| compound | space group | theory | result |
|---|---|---|---|
| lithium hexafluoroplumbate (10-11) | P-31m, no. 162 | r²SCAN+rVV10 | ionization potential (same functional as the slab calculation) 10.75 eV; E_vac − E_CBM with the slab's XC functional 6.83 eV |
| orthorhombic lithium titanyl phosphate | - | r²SCAN | computed minimum direct band gap 3.70 eV |